Simulation summary

Task: estimate the RPBE result for Ti substituting for Al at the Σ3 (111)[1-10] symmetric tilt grain boundary in CsCl-type RhAl (one solute atom per 0.61 nm²) (remark: not checked against measurements).
Answer: solute segregation energy to the energetically preferred site from a substitutional site in bulk RhAl (negative if bound) -0.17 eV

Q: What does RPBE give for Al substituting for Rh at the coincidence interface of RhAl(110) with O-terminated α-quartz SiO2(0001) (one antisite atom per 1.25 nm², matched at 10:6 surface cells, rotated by 0°, SiO2 strained by 0.9% and -1.1%) (remark: not checked against measurements; an idealized interface, with no sites tried inside the SiO2; the partner has distorted)?
A: The solute segregation energy to the energetically preferred site from a substitutional site in bulk RhAl (negative if bound) is -5.18 eV.